Calculated properties

WC predicts that CoIr (P-3m1) ((2,2) superlattice) has a calculated band-gap energy of 0.00 eV.
DFT (PBE) gives HfZrN2 (P-6m2) a density of states within about 0.4 eV of the Fermi energy of 0.256 states/eV per atom.